Within rev-vdW-DF2, BuNH2 adsorbed on bare Mo(110) (coverage 0.89 per nm², intact) is found to have a shortest bond from adsorbate N to surface Mo of 2.31 Å.